Simulation summary

With r2SCAN, we obtain for ZrRhAs [Pnma] an E_form of -1.17 eV per atom.